Calculated properties

| compound | space group | case | functional | calculated electronic band gap [eV] | experiment |
|---|---|---|---|---|---|
| In$_{2}$Ga$_{3}$AlN$_{6}$ | Cm, #8 | biaxially strained by +1.5% in the (100) plane, cell otherwise fixed | DFT-PBEsol | 0.56 | - |
| rock-salt sodium bromide | - | - | DFT-r2SCAN | 4.94 | band gap 7.5 eV (NaCl structure, approximate value) |
| LaS (lanthanum monosulfide) | Fm$\bar{3}$m, #225 | cell parameters taken from YS | r2SCAN+rVV10 | 0.00 | - |
| BiOI (bismuth oxyiodide) | - | nanosheet, uniaxial ε = +1% along the shortest lattice translation | RPBE | 1.72 | - |
| CdHgBr$_{4}$ | - | nanosheet | DFT-r2SCAN | 2.68 | - |
| Cd$_{3}$SSe$_{2}$ | I$\bar{4}$m2, #119 | - | DFT-PBE | 0.62 | - |
| In$_{6}$AlGaS$_{8}$ | Amm2, #38 | biaxially strained by +2.4% in the (010) plane, cell otherwise fixed | DFT-r2SCAN | 1.16 | - |
| CoPt$_{2}$Ni | Cmmm, #65 | - | DFT (LDA) | 0.00 | - |
| Sn$_{3}$SiGe$_{4}$ | P$\bar{4}$3m, #215 | +1.6% isotropic strain within the (001) plane | DFT-r2SCAN | 0.00 | - |
| SiC (silicon carbide) | R$\bar{3}$m, #166 | ε_[11$\bar{2}$0] = -0.8%, uniaxial | AM05 | 0.20 | unstrained SiC (4H, P63mc): band gap 3.28 eV |
| Sr$_{5}$Si$_{3}$ | I4/mcm, #140 | +0.5% isotropic strain within the (001) plane | DFT-PBEsol | 0.00 | - |
| SnGe$_{2}$SiO$_{8}$ | P$\bar{1}$, #2 | +2% isotropic strain within the (001) plane | RPBE | 1.69 | - |